Calculated properties

α-cristobalite SiO2(101) with 4.9 single silanols per nm², C atom (in C4H10AlO4; bonded to 2 H, O and Al) of the adsorbed product of the step O-AlMe(OiPr)* + O3 → O-Al(OiPr)(CH2-OOOH)* (earlier: AlMe2(OiPr) monomer binds at O-H and loses Me as CH4), coverage 0.61 per nm² by r2SCAN ΔSCF on r2SCAN+rVV10 geometries (remark: its lab check passed, but had no case like this; the product may have lower forms) → E_B(C 1s) (adsorbate-free surface E_vac = 0, calibrated to one experimental line) 291.02 eV
gas-phase dissociative electron attachment e⁻ + GeMe2Br2 → GeMe2Br + Br⁻ by B2GP-PLYP-D3(BJ)//ωB97X-D3(BJ) (remark: not checked against measurements) → thermochemical onset at 0 K 0.41 eV
surface reaction PH3* → PH2* + H* on the Si-terminated MnP-type RhSi(011) surface (axes b < a < c) by rev-vdW-DF2 (remark: this method missed its lab check; the barrier may be too low, as DFT didn't follow the whole path) → activation energy (E_a) relative to the adsorbed reactant state 0.39 eV, TS energy vs. gas-phase reactant -0.73 eV
step in which adsorbed CCHCH2CCCHCHC and adsorbed O react to give adsorbed CCHCHCCCH2CC and adsorbed OH on Ir(211) by r2SCAN+rVV10//rev-vdW-DF2 (remark: the same calculation in rev-vdW-DF2 missed its lab check) → activation energy relative to the separately adsorbed reactants 2.03 eV